Task: estimate the HSE06 result for Ti₆VFe₂Pt₃N₃ [C2/m, No. 12].
Answer: magnetic moment per atom 0.44 μB/atom

Task: estimate the PBEsol result for the CrRh₂Co (100) surface [I4/mmm, No. 139] (5.6 Å thick film) (remark: doubtful).
Answer: magnetic moment per atom 0.51 μB/atom

Q: What does PBEsol give for Mn2Ni3Cu [P4/mmm]?
A: The magnetic moment per atom is 1.45 μB/atom.

Q: What does r²SCAN+rVV10 give for the NaPrS₂ (112̄0) surface [R3̄m, No. 166] (4.1 Å thick film)?
A: The magnetic moment per atom is 0.50 μB/atom.

Q: What does r2SCAN give for the GdPdTl (101̄0) surface [P6̄2m, No. 189] (6.7 Å thick film)?
A: The magnetic moment per atom is 2.61 μB/atom.

Task: estimate the HSE12 result for Nd₂CN₂O₂ [P3̄m1, No. 164].
Answer: magnetic moment per atom 0.86 μB/atom

Q: What does PBEsol give for the V₃Mn₂Al₂ (101̄1) surface [R3̄m, No. 166] (10.6 Å thick film)?
A: The magnetic moment per atom is 0.23 μB/atom.

Q: What does HSE06 give for FeSN [Pmn21]?
A: The magnetic moment per atom is 0.33 μB/atom.